First-principles data

* CaWN3 (C2/m): r²SCAN shifted to the HSE06 gap refractive index at 589 nm (at 30° from c) 2.60, refractive index at 589 nm (along b) 2.65, refractive index at 589 nm (at 16° from a) 3.37
* HgFe₂Cl₈ (C2/m): r²SCAN+U+rVV10 shifted to the HSE06 gap refractive index at 589 nm (along b) 1.90, refractive index at 589 nm (at 3° from c) 2.03, refractive index at 589 nm (nearly perpendicular to the bc plane) 2.09
* C₈H₁₀F₃N₃O₄ (P1): r²SCAN+rVV10 shifted to the HSE06 gap refractive index at 589 nm (at 35° from b) 1.56, refractive index at 589 nm (at 36° from c) 1.62, refractive index at 589 nm (at 51° from a) 1.65
* C₁₇H₁₉ClN₂S (Pc): r²SCAN+rVV10 shifted to the HSE06 gap refractive index at 589 nm (along b) 1.72, refractive index at 589 nm (at 3° from a) 1.80, refractive index at 589 nm (nearly perpendicular to the ab plane) 1.89
* AuRu₂O₃F₆ (Cm): r²SCAN shifted to the HSE06 gap refractive index at 589 nm (nearly perpendicular to the ab plane) 2.87, refractive index at 589 nm (at 7° from a) 3.38, refractive index at 589 nm (along b) 3.85
* Au₂O₂(SO₄) (Pc): r²SCAN shifted to the HSE06 gap refractive index at 589 nm (along c) 1.98, refractive index at 589 nm (perpendicular to the bc plane) 2.41, refractive index at 589 nm (along b) 2.44
* BiRuO5 (P1): r²SCAN+rVV10 shifted to the HSE06 gap refractive index at 589 nm (at 26° from a) 2.79, refractive index at 589 nm (at 31° from c) 2.58, refractive index at 589 nm (at 10° from b) 3.54
* C₁₁H₁₈O₄ (P2₁): r²SCAN+rVV10 shifted to the HSE06 gap refractive index at 589 nm (at 5° from a) 1.59, refractive index at 589 nm (nearly perpendicular to the ab plane) 1.62, refractive index at 589 nm (along b) 1.63
* EuHgBr2 (R-3m): r²SCAN+rVV10 shifted to the HSE06 gap refractive index at 589 nm (across c) 1.96, refractive index at 589 nm (along c) 1.88
* Rb₃B₆O₁₀Cl (R3m): r²SCAN shifted to the HSE06 gap refractive index at 589 nm (across c) 1.60, refractive index at 589 nm (along c) 1.57
* K₃Pr₂AcS₆ (C2/m): r²SCAN+rVV10 shifted to the HSE06 gap refractive index at 589 nm (perpendicular to the ab plane) 2.15, refractive index at 589 nm (along b) 2.28, refractive index at 589 nm (along a) 2.28
* Na₂Pb₃HfS₆ (C2/m): r²SCAN shifted to the HSE06 gap+SOC refractive index at 589 nm (along b) 3.17, refractive index at 589 nm (at 9° from a) 3.26, refractive index at 589 nm (nearly perpendicular to the ab plane) 3.57